Simulation summary

B2 HfRu(110) surface, t_film = 6.8 Å
functional: vdW-DF-cx
surface energy σ: 2.8 J/m^2

pyrite-type NiS2(001) surface, t_film = 5.5 Å
functional: DFT-PBE
remark: doubtful: it includes the strain energy of another functional's geometry
surface energy σ: 0.2 J/m^2

L12 FeNi3(111) surface (Pm-3m), t_film = 4.0 Å
functional: DFT (LDA)
remark: doubtful: it includes the strain energy of another functional's geometry
surface energy σ: 2.6 J/m^2

HfTiSi2 (Pmc21), (010) surface, 15.4 Å film
functional: r²SCAN+D3(BJ)-ATM+SOC
remark: doubtful: it includes the strain energy of another functional's geometry
surface energy σ: 2.8 J/m^2

CuPt-ordered In0.5Ga0.5Sb(11-20) surface (R3m), t_film = 4.5 Å
functional: DFT-PBEsol
surface energy σ: 0.4 J/m^2

CoCuGeSi (Pmc21), (010) surface, 11.5 Å film
functional: PET-OMat-S (machine-learned potential)
surface energy σ: 1.3 J/m^2

Ga3PAsSb(11-20) surface (P3m1), t_film = 8.1 Å
functional: MACE-MPA-0 (machine-learned potential)
surface energy σ: 0.5 J/m^2

MnP-type CrP(001) surface (Pnma), t_film = 5.9 Å
functional: DFT-PBEsol
remark: doubtful
surface energy σ: 2.7 J/m^2

CuInTe2(110) surface (I-42d), t_film = 4.4 Å
functional: DFT (LDA)
remark: doubtful: it includes the strain energy of another functional's geometry
surface energy σ: 0.4 J/m^2

ordered Sn0.5Ge0.5Te(110) surface (P4/mmm), t_film = 12.2 Å
functional: PET-MAD-S 1.6 (machine-learned potential)
surface energy σ: 0.1 J/m^2

rutile-type RuO2(001) surface, t_film = 20.1 Å
functional: SevenNet-l3i5 (machine-learned potential)
surface energy σ: 2.0 J/m^2

fcc Cu(111) surface, t_film = 10.3 Å
functional: EAM (force field)
surface energy σ: 1.2 J/m^2
observed: Cu (Fm-3m): mean surface energy = 1.67 J/m²

Zr4CoAu(100) surface (I422), t_film = 13.3 Å
functional: MACE-MPA-0 (machine-learned potential)
surface energy σ: 1.6 J/m^2

SrCdSi3 (I4mm), (100) surface, 7.0 Å film
functional: PET-MAD-S 1.6 (machine-learned potential)
surface energy σ: 0.5 J/m^2

Fe2O3 (R-3c), (0001) surface, 4.4 Å film
functional: rigid-ion Morse (force field)
surface energy σ: 3.6 J/m^2
observed: Fe2O3 (haematite, R-3c): mean surface energy = 1.357 J/m² (surface free energy in vacuo)

W2Re(001) surface (Fmmm), t_film = 6.6 Å
functional: PET-OMat-S (machine-learned potential)
surface energy σ: 3.2 J/m^2